Task: estimate the HSE06 (relaxed in HSE06) result for O interstitial in amorphous In-Ga-Zn-O (In:Ga:Zn = 10:1:1) (at a site where it rests at charge 0 as a peroxide ion, with O bonded to In at 2.18 Å, In at 2.26 Å, and O bonded to In at 2.16 Å, In at 2.22 Å, Fermi level at the conduction band minimum, against ½O2) (remark: a learned potential made the glass; not checked against measurements, and a related check on crystals missed; one site in one model).
Answer: defect formation energy E^f[X^q] for q = 0 1.08 eV, defect formation energy E^f[X^q] for q = -1 0.88 eV and defect formation energy E^f[X^q] for q = -2 0.03 eV

Task: estimate the HISS result for O interstitial in amorphous In-Ga-Zn-O (In:Ga:Zn = 4:1:1) (at a site where it rests at charge 0 as a peroxide ion, with O bonded to In at 2.32 Å, In at 2.35 Å, Zn at 2.49 Å, and O bonded to In at 2.24 Å, In at 2.27 Å, In at 2.62 Å, Fermi level at the conduction band minimum, against ½O2) (remark: a learned potential made the glass; not checked against measurements, and a related check on crystals missed; one site in one model; includes a lasting rearrangement of the glass).
Answer: defect formation energy E^f[X^q] for q = 0 0.47 eV and defect formation energy E^f[X^q] for q = -2 -1.76 eV

Q: What does HISS give for O vacancy near the amorphous HfO2/amorphous InGa3Zn2O8 interface (2.6 Å into the amorphous InGa3Zn2O8 from interface 2, at a site bonded to 1 Ga + 1 In + 1 Zn, Fermi level at the VBM of amorphous InGa3Zn2O8, against O2 molecules) (remark: one site in one model; not checked against measurements)?
A: The E^f (q = +1) is 1.43 eV and the E^f (q = 0) is 4.41 eV.

Q: What does optB88-vdW//rev-vdW-DF2 give for Cu(C2H5) adsorbed on Al-terminated θ-CuAl2(001) (remark: the same calculation in rev-vdW-DF2 missed its lab check)?
A: The formation energy (reference species: Cu(s), CH4(g), H2(g)) is 1.36 eV.

Task: estimate the rev-vdW-DF2 result for CN adsorbed on Rh(111) precovered with 6.0 N per nm² (1.01 nm² cell) (remark: this method missed its lab check on clean surfaces; the layer has a lower arrangement that the search missed).
Answer: ΔE_form with CH4, NH3 and H2 gases as the energy reference 2.73 eV and change in adsorbate binding energy from the clean surface (positive = weakened, negative = strengthened) 0.51 eV

Q: What does HISS give for a Si vacancy near the interface of pseudomorphic Si0.75Ge0.25 on Si(001) (4.8 Å into the Si0.75Ge0.25 from interface 1, at a site bonded to 4 Si, Fermi level at the VBM of Si0.75Ge0.25, against Si) (remark: one site in one model; includes a wider rearrangement of the stack; not checked against measurements)?
A: The E^f (q = 0) is 4.31 eV and the E^f (q = -2) is 5.95 eV.

Task: estimate the rev-vdW-DF2 result for adsorbed C2H5 on silicon-terminated MoSi2(10-11) (hexagonal polymorph) (remark: this method missed its lab check).
Answer: ΔE_form (ref. CH4(g) and H2(g)) 0.60 eV

Q: What does rev-vdW-DF2 give for cyclo-CH2CH2CHCHCH adsorbed on Ru(10-15) (remark: this method missed its lab check)?
A: The ΔE_form (ref. CH4(g) and H2(g)) is 3.02 eV.